MgSiF6 [Fm-3m, #225] / LDA (remark: without LO-TO splitting) / ω_max(Γ): 752 cm^-1
In3AlSbP3 [Pmm2, #25] / PBEsol (remark: without LO-TO splitting) / ω_max(Γ): 391 cm^-1
HfAgZn [P4/nmm] / PBEsol / DOS near EF (about ±0.2 eV): 0.509 states/eV per atom / isotropic shear modulus μ (Hill approximation): 43.11 GPa / Young's modulus (Voigt–Reuss–Hill average): 115.2 GPa / second-order elastic constant C11: 157.9 GPa / second-order elastic constant C12: 79.89 GPa / second-order elastic constant C13: 110.3 GPa
VW2N3 [Cm, #8] / r2SCAN+D3(BJ) / E_form: -0.69 eV/atom